{"compound": "aqueous equilibrium [Ce(H2O)8]³⁺ + C2H4O7P2⁴⁻ ⇌ [Ce(C2H5O7P2)(OH)(H2O)5]⁻ + 2 H2O", "system": "ligand, in any protonation state: 1-hydroxyethane-1,1-diphosphonate", "method": "ωB97M-V/C-PCM//B3LYP-D4 with no outer waters", "remark": "the same calculation in ωB97M-V/SMD missed its lab check", "log10 of the binding constant at 25 °C": 55.1}
{"compound": "gas-phase reaction [HfH4]2 → 2 HfH4", "method": "a collision-limit estimate on ωB97M(2)//PBE0-D3(BJ)", "remark": "not checked against measurements", "log10 of an upper bound on the high-pressure rate constant in s⁻¹ (200 °C)": -3.2, "log10 of an upper bound on the high-pressure rate constant in s⁻¹ (300 °C)": 0.1, "log10 of an upper bound on the high-pressure rate constant in s⁻¹ (400 °C)": 2.4}
{"compound": "Si(100)-(2×1), with one F on each dimer atom", "system": "etch step (*Si)2(*SiF)SiF + HF(g) → (*Si)2SiF2 + *SiHF (HF breaking the Si-Si dimer bond; doped with P; P in place of a subsurface Si, two bonds from the site), 1.18 nm² cell", "method": "HSE06-D3(BJ)//r2SCAN+rVV10", "remark": "r2SCAN+rVV10 missed its lab check on barriers; a state is metallic, and so sensitive to the k-mesh; for very heavy doping, and the dopant's effect is uncertain by about 0.1 eV; its electronic state is in doubt", "activation barrier (from the adsorbed state) [eV]": 1.64, "transition-state energy (relative to the separated reactants) [eV]": 1.33, "reverse barrier [eV]": 2.59}
{"compound": "the gas-phase dissociative electron attachment e⁻ + ZnMe(OAc) → Zn(OAc) + CH3⁻", "method": "ωB97M-V//ωB97X-D3(BJ)", "remark": "not checked against measurements", "thermochemical threshold energy at 0 K [eV]": 3.12}